Simulation summary

Compound  Symmetry  System  Functional  Density of states within about 0.2 eV of the Fermi energy [states/eV per atom]  Spin polarization P close to the Fermi level [%]  Maximum spin magnetic moment on a single atom [μ_B]
Co4GaGe3  R3  +2% biaxial strain in the (11-20) plane  DFT-LDA  0.859  -26.14  0.188